DFT results

formula, space group, system, theory, density of states within about 0.4 eV of the Fermi level [states/eV per atom], spin polarisation near the Fermi level [%], largest spin moment on one atom [μB]
Mn3InC, Pm-3m, spins ferromagnetic, DFT-r2SCAN, 0.608, -23.59, 2.617